Computed values

| formula | space group | system | theory | result |
|---|---|---|---|---|
| FePt2 | I41/amd | no spin | rMS-RPBEl | electronic DOS in a window of about ±0.4 eV centered on the Fermi energy 1.663 states/eV per atom |
| Mn3 Te8 W1 | #166 | - | optB88-vdW | electronic DOS in a window of about ±0.4 eV centered on the Fermi energy 0.613 states/eV per atom; spin polarization near the Fermi level 1.46 %; largest atomic spin magnetic moment 3.112 μB |
| Ag2 Cu9 Ni3 Zn1 | #8 | - | DFT-PBEsol | electronic DOS in a window of about ±0.4 eV centered on the Fermi energy 0.536 states/eV per atom |
| S8 Sn2 Ti1 V1 | #10 | (001) plane strained biaxially by +1% | rev-vdW-DF2 | electronic DOS in a window of about ±0.4 eV centered on the Fermi energy 0.396 states/eV per atom; spin polarization near the Fermi level 32.75 %; largest atomic spin magnetic moment 0.674 μB; elastic strain energy 0.903 meV per atom; average of the two in-plane principal stresses (tension taken as positive) 0.824 GPa |
| MgZrIrCo | P42/mmc | - | DFT-r2SCAN | electronic DOS in a window of about ±0.4 eV centered on the Fermi energy 0.345 states/eV per atom |
| C6 Si3 Ti2 V1 | #156 | at 2 GPa | TASK | electronic DOS in a window of about ±0.4 eV centered on the Fermi energy 0.261 states/eV per atom |
| B4 Cd1 Mg1 | #69 | - | r2SCAN+D4 | electronic DOS in a window of about ±0.4 eV centered on the Fermi energy 0.211 states/eV per atom |
| Au3Ag2Zn | Cmmm | - | DFT-r2SCAN | electronic DOS in a window of about ±0.4 eV centered on the Fermi energy 0.261 states/eV per atom |
| Al6 Pt5 | #71 | - | DFT-HSE06 | electronic DOS in a window of about ±0.4 eV centered on the Fermi energy 0.263 states/eV per atom |
| Ge4 Ir1 | #152 | - | DFT-r2SCAN | electronic DOS in a window of about ±0.4 eV centered on the Fermi energy 0.206 states/eV per atom |
| Sr3Au2Sn3Pb | P1 | P1 order with 50% unlike pairs | optB88-vdW | electronic DOS in a window of about ±0.4 eV centered on the Fermi energy 0.394 states/eV per atom |
| Co3 Fe3 Ni5 Pd1 | #25 | - | SOGGA | electronic DOS in a window of about ±0.4 eV centered on the Fermi energy 0.847 states/eV per atom; spin polarization near the Fermi level -52.79 %; largest atomic spin magnetic moment 2.841 μB |